With GGA-PBEsol, we obtain for rhombohedral Ni3Ru2Ta2Si8 (space group R3m) (under biaxial strain of +1.5% in the (0001) plane) a cell length a of 3.935 angstrom, a c-axis lattice parameter of 49.62 angstrom, a density of 7.224 g/cc, a mean nearest-neighbor separation of 2.398 angstrom, a shortest Si nearest-neighbour distance of 2.329 angstrom and a maximum distance from Si to its first-shell neighbors of 2.941 angstrom. Calculations on orthorhombic GeSi2 (space group Imm2) (under biaxial strain of +1.6% in the (001) plane) with GGA-PBEsol yield a cell length a of 3.959 angstrom, a b-axis lattice constant of 11.86 angstrom, a c-axis lattice parameter of 5.428 angstrom, a density of 3.357 g/cc, a mean nearest-neighbor separation of 2.382 angstrom and a shortest Si nearest-neighbour distance of 2.365 angstrom.